Simulation summary

According to optB88-vdW, MgPbBi₂ (P4/mmm) has a calculated band gap of 0.0 eV.